First-principles data

hybrid DFT (HSE06) gives an interstitial Ag atom in 4H-silicon carbide in P63mc, #186 (4H polytype, charge 0, spin 1/2, about Cs symmetry, nucleus: C with 4 Si at 1.79 to 1.91 Å, 1.79 Å from the atom with the most spin) (remark: this charge is never the stable one) an isotropic ¹³C hyperfine coupling a of 33.5 MHz, an axial ¹³C hyperfine coupling b (A∥ = a + 2b) of 3.64 MHz, a net spin on the atom (in its Voronoi cell) of 0.040 electrons, a net s spin on the atom (in its PAW sphere) of 0.005 electrons and a net p spin on the atom (in its PAW sphere) of 0.015 electrons.